crystal, case, theory, remark, result
OH-terminated m-HfO2(001) (7.6 bridging OH nm⁻²), "Cl atom (in Cl4Ta; bonded to Ta; one of 2 alike) of the adsorbed product of the step O-H* + TaCl5 → O-TaCl4* + HCl, θ = 0.95 nm⁻²", HSE06 ΔSCF on r2SCAN+rVV10 geometries, not checked against measurements; the product may have lower forms, "core-level Cl 2p3/2 binding-energy shift (relative to Cl bonded to Ta in gaseous TaCl5, the mean over its unlike such atoms) -2.12 eV"
"O-covered Ir(111) (0.25 ML, fcc sites, 2×2)", "Cl atom (bonded to 3 Ir of the surface) of reacted ClF3 (split into Cl (on Ir) and 3 × F (on Ir)), θ = 0.98 nm⁻²", r2SCAN ΔSCF on r2SCAN+rVV10 geometries, not checked against measurements; other products may be lower, "core-level Cl 2p3/2 binding-energy shift (relative to Cl bonded to 3 F in gaseous ClF3, after adding the adsorbate-free surface's work function) -9.07 eV; initial-state part of the Cl 2p3/2 shift (relative to Cl bonded to 3 F in gaseous ClF3, after adding the adsorbate-free surface's work function) -4.49 eV; final-state (screening) part of the Cl 2p3/2 shift (relative to Cl bonded to 3 F in gaseous ClF3, after adding the adsorbate-free surface's work function) -4.58 eV"
bare NiAl (110) substrate, "Cl atom (bonded to Al of the surface; one of 2 alike) of reacted SnCl4 (split into Cl3Sn (on Al and Ni) and Cl (on Al and Ni)), θ = 1.08 nm⁻²", RPBE ΔSCF on r2SCAN+rVV10 geometries, not checked against measurements; other products may be lower, "core-level Cl 2p3/2 binding-energy shift (relative to Cl bonded to Sn in gaseous SnCl4, after adding the adsorbate-free surface's work function) -3.39 eV"
pristine Mo(110), "Cl atom (in Cl3W; bonded to W, and to 2 Mo of the surface; Cl-W 2.44 Å, Cl-surface Mo 2.60 to 2.65 Å) of the adsorbed product of the step WCl4* → WCl3* + Cl* (earlier: WCl5 dissociates at its bond to Cl), θ = 0.89 nm⁻²", PBEsol ΔSCF on r2SCAN+rVV10 geometries, not checked against measurements; the product may have lower forms, "core-level Cl 2p3/2 binding-energy shift (relative to Cl bonded to H in gaseous HCl, after adding the adsorbate-free surface's work function) -2.90 eV"
"silanol-terminated SiO2 (α-cristobalite, (101) face) with 4.9 single ≡Si–OH sites per nm²", "Cl atom (in Cl3Si; bonded to Si; one of 3 alike) of the adsorbed product of the step O-SiMe3* + SiCl4 → O-SiCl3* + SiMe3Cl (earlier: SiMe3(NMe2) binds at O-H and loses NMe2 as HNMe2), θ = 0.61 nm⁻²", PBEsol ΔSCF on r2SCAN+rVV10 geometries, not checked against measurements; the product may have lower forms, core-level Cl 2p3/2 binding-energy shift (relative to Cl bonded to Si in gaseous SiCl4) -0.52 eV
bare MgO(100), "Cl atom (bonded to Si, and to Mg of the surface; Cl-Si 2.13 Å, Cl-surface Mg 2.74 Å) of intact adsorbed Si2Cl6, coverage 0.71 per nm²", r2SCAN ΔSCF on r2SCAN+rVV10 geometries, not checked against measurements; a bond of the surface opens, core-level Cl 2p3/2 binding-energy shift (relative to Cl bonded to Si in gaseous Si2Cl6) -2.40 eV; initial-state part of the Cl 2p3/2 shift (relative to Cl bonded to Si in gaseous Si2Cl6) -1.44 eV; final-state (screening) part of the Cl 2p3/2 shift (relative to Cl bonded to Si in gaseous Si2Cl6) -0.96 eV
pristine W(110), "Cl atom (bonded to Mo) of intact adsorbed MoO2Cl2, θ = 0.88 nm⁻²", PBEsol ΔSCF on r2SCAN+rVV10 geometries, "not checked against measurements; partly dissociated, with a bond stretched by over 18%; at best metastable, as a reacted form is lower", "core-level Cl 2p3/2 binding-energy shift (relative to Cl bonded to Mo in gaseous MoO2Cl2, after adding the adsorbate-free surface's work function) -3.76 eV"
amorphous InGaZnO4 with 6.9 OH groups/nm², "Cl atom (in ClMoO2; bonded to Mo) of reacted MoO2Cl2 (split into ClMoO2 (on O) and Cl (on Ga)), θ = 0.86 nm⁻²", PBEsol ΔSCF on r2SCAN+rVV10 geometries, "not checked against measurements; one small patch, and a learned potential made the glass; the surface is metastable, as it has a lower form; other products may be lower", core-level Cl 2p3/2 binding-energy shift (relative to Cl bonded to Mo in gaseous MoO2Cl2) -2.14 eV
pristine Cu(111), "Cl atom (bonded to 3 Cu of the surface; one of 2 alike) of reacted SO2Cl2 (split into O2S (on Cu) and 2 × Cl (on Cu)), θ = 1.14 nm⁻²", r2SCAN ΔSCF on r2SCAN+rVV10 geometries, not checked against measurements; other products may be lower, "core-level Cl 2p3/2 binding-energy shift (relative to Cl bonded to S in gaseous SO2Cl2, after adding the adsorbate-free surface's work function) -4.14 eV; initial-state part of the Cl 2p3/2 shift (relative to Cl bonded to S in gaseous SO2Cl2, after adding the adsorbate-free surface's work function) -1.13 eV; final-state (screening) part of the Cl 2p3/2 shift (relative to Cl bonded to S in gaseous SO2Cl2, after adding the adsorbate-free surface's work function) -3.01 eV"
Ru(0001) with a quarter monolayer of atomic oxygen adsorbed at hcp hollows in a (2×2) arrangement, "Cl atom (in Cl4Si2; bonded to Si, and to Ru of the surface; Cl-Si 2.21 Å, Cl-surface Ru 2.53 Å) of reacted Si2Cl6 (split into Cl4Si2 (on O and Ru) and 2 × Cl (on Ru)), θ = 0.99 nm⁻²", RPBE ΔSCF on r2SCAN+rVV10 geometries, not checked against measurements; other products may be lower, "core-level Cl 2p3/2 binding-energy shift (relative to Cl bonded to Si in gaseous Si2Cl6, after adding the adsorbate-free surface's work function) -2.44 eV"
clean (001) face of TiSi2 in the C54 structure, "Cl atom (bonded to Si, and to Ti of the surface) of intact adsorbed SiMe3Cl, θ = 0.64 nm⁻²", RPBE ΔSCF on r2SCAN+rVV10 geometries, "not checked against measurements; the thin slab distorts; the surface is metastable, as it has a lower form; at best metastable, as a reacted form is lower", "core-level Cl 2p3/2 binding-energy shift (relative to Cl bonded to Si in gaseous SiMe3Cl, after adding the adsorbate-free surface's work function) -0.91 eV"
"clean (010) face of orthorhombic NiSi (Pnma, shortest axis b)", "Cl atom (in Cl3Ti; bonded to Ti, and to Ni of the surface) of reacted TiCl4 (split into Cl3Ti (on Ni and Si) and Cl (on Si)), θ = 0.89 nm⁻²", PBEsol ΔSCF on r2SCAN+rVV10 geometries, "not checked against measurements; the thin slab distorts; the surface is metastable, as it has a lower form; other products may be lower", "core-level Cl 2p3/2 binding-energy shift (relative to Cl bonded to Ti in gaseous TiCl4, after adding the adsorbate-free surface's work function) -2.78 eV"
β-Si3N4 (10-10) with surface densities of 4.5 nm⁻² for NH2 and 4.5 nm⁻² for NH, "Cl atom (in Cl3Hf; bonded to Hf; accepting an H bond from N; one of 2 alike) of the adsorbed product of the step N-H* + HfCl4 → N-HfCl3* + HCl, θ = 0.76 nm⁻²", PBEsol ΔSCF on r2SCAN+rVV10 geometries, not checked against measurements; the product may have lower forms, core-level Cl 2p3/2 binding-energy shift (relative to Cl bonded to Hf in gaseous HfCl4) -3.13 eV
pristine Rh(111), "Cl atom (bonded to 3 Rh of the surface; one of 2 alike) of reacted SOCl2 (split into OS (on Rh) and 2 × Cl (on Rh)), θ = 1.01 nm⁻²", RPBE ΔSCF on r2SCAN+rVV10 geometries, not checked against measurements; other products may be lower, "core-level Cl 2p3/2 binding-energy shift (relative to Cl bonded to S in gaseous SOCl2, after adding the adsorbate-free surface's work function) -2.72 eV"
bare RuAl(110), "Cl atom (bonded to Mo, and to Ru of the surface) of intact adsorbed MoO2Cl2, coverage 1.00 per nm²", r2SCAN ΔSCF on r2SCAN+rVV10 geometries, "not checked against measurements; partly dissociated, with a bond stretched by over 18%; at best metastable, as a reacted form is lower", "core-level Cl 2p3/2 binding-energy shift (relative to Cl bonded to Mo in gaseous MoO2Cl2, after adding the adsorbate-free surface's work function) -2.90 eV; initial-state part of the Cl 2p3/2 shift (relative to Cl bonded to Mo in gaseous MoO2Cl2, after adding the adsorbate-free surface's work function) -0.20 eV; final-state (screening) part of the Cl 2p3/2 shift (relative to Cl bonded to Mo in gaseous MoO2Cl2, after adding the adsorbate-free surface's work function) -2.70 eV"
bare GaAs (110) substrate, "Cl atom (in ClH2Si; bonded to Si) of reacted SiH2Cl2 (split into ClH2Si (on As) and Cl (on Ga)), θ = 0.74 nm⁻²", PBEsol ΔSCF on r2SCAN+rVV10 geometries, not checked against measurements; other products may be lower, core-level Cl 2p3/2 binding-energy shift (relative to Cl bonded to Si in gaseous SiH2Cl2) -1.68 eV